| crystal | case | theory | mean length of the stretching bonds [Å] | Cartesian force constant between the bond's two atoms (along the bond) [eV/Å²] |
|---|---|---|---|---|
| α-cristobalite SiO₂(101) surface with 4.9 single silanol groups per nm² | band of the O-H stretch of OH bonded to Si (one mode per cell) at the reacting site before the step O-SiMe3* + Sn(NMe2)4 → O-Sn(NMe2)3* + SiMe3(NMe2) (earlier: SiMe3(NMe2) binds at O-H and loses NMe2 as HNMe2), supercell cross-section 1.6 nm² | r2SCAN+rVV10 | 0.963 | 48.9 |